Calculated properties

Task: estimate the DFT-PBEsol result for a (11-20)-oriented slab of bismuth antimonide (around 9 angstroms thick, outermost antimony swapped out for lead).
Answer: workfunction 3.76 eV

Q: What does r2SCAN+D3(BJ) give for the (110) face of B32 lithium aluminide (11.2 Å thin film)?
A: The surface formation energy is 1.00 J m⁻².

Q: What does DFT (LDA) give for a neutral S vacancy (site 1 of 5) in Sn4S5Se3 (P3m1) (36-atom cell, from the pure elements)?
A: The formation energy E_f is 1.63 eV.

Task: estimate the DFT-PBE result for the neutral point defect V_Si in orthorhombic ordered NiGe0.5Si0.5 (Pmm2, No. 25) (32-atom supercell, elemental reference states).
Answer: formation energy E_f 1.82 eV